Computed values

trigonal BaVZnF$_{6}$ (P312) by PBEsol+DMFT → largest lasting moment of a d shell in the paramagnet 2.987 μB, largest instantaneous moment of a d shell 3.013 μB
tetragonal IrNi$_{2}$MgB (P4/mmm) by PBEsol+DMFT → largest lasting moment of a d shell in the paramagnet 0.049 μB, largest instantaneous moment of a d shell 0.978 μB, mass enhancement of the quasiparticles 1.302
rhombohedral Mn4SSeTe2 (R3m, rhombohedral), in the Zn4SSeTe2 lattice by PBEsol+DMFT → largest lasting moment of a d shell in the paramagnet 4.346 μB, largest instantaneous moment of a d shell 4.404 μB
tetragonal MgMoNi$_{2}$C (P4/mmm) by PBEsol+DMFT → largest lasting moment of a d shell in the paramagnet 0.676 μB, largest instantaneous moment of a d shell 1.821 μB
cubic NiIn$_{2}$ (Fm$\bar{3}$m), (001)-plane biaxial strain: +2% by PBEsol+DMFT → largest lasting moment of a d shell in the paramagnet 0.044 μB, largest instantaneous moment of a d shell 0.951 μB, mass enhancement of the quasiparticles 1.158
orthorhombic Co$_{4}$Pt (Immm) by PBEsol+DMFT → largest lasting moment of a d shell in the paramagnet 1.046 μB, largest instantaneous moment of a d shell 1.714 μB, mass enhancement of the quasiparticles 2.659
orthorhombic HfZrTi$_{2}$N$_{4}$ (Pmmm) by PBEsol+DMFT → largest lasting moment of a d shell in the paramagnet 0.157 μB, largest instantaneous moment of a d shell 1.455 μB, mass enhancement of the quasiparticles 1.198
monoclinic NbTa$_{2}$C$_{3}$ (C2/m) by PBEsol+DMFT → largest lasting moment of a d shell in the paramagnet 0.069 μB, largest instantaneous moment of a d shell 1.656 μB, mass enhancement of the quasiparticles 1.026